Computed values

r²SCAN+rVV10 run on P-doped amorphous SiO2 (PSG) with eight Si atoms for every P atom (simulation cell Si32P4O74), reaction P-O + NH3 → P-NH2 + H-O of one molecule with one P-O bond, at one 1.58 Å bond picked for a low product, with the attacked P bonded to 4 O, and the leaving O to 1 P and 1 Si at an angle of 147° to the bond, in the product (remark: the glass is a bond-switching model) finished: distance from the attacked P to the leaving O = 3.78 Å, distance from the attacked P to the molecule's N = 1.66 Å, distance from the molecule's N to the transferred H = 1.80 Å, distance from the leaving O to the transferred H = 0.99 Å
r²SCAN+rVV10 run on B/P co-doped amorphous silica (3 B and 2 P per 14 Si, Si28B6P4O75 supercell), reaction P-O + H2O → P-OH + H-O of one molecule with one P-O bond, final state of the reaction at a single representative bond with d(P–O) = 1.56 Å, ∠P–O–Si = 151°, attacked P bonded to 4 O, leaving O to 1 P + 1 Si (remark: the glass is a bond-switching model) finished: distance from the attacked P to the leaving O = 3.55 Å, distance from the attacked P to the molecule's O = 1.57 Å, distance from the molecule's O to the transferred H = 3.97 Å, distance from the leaving O to the transferred H = 0.99 Å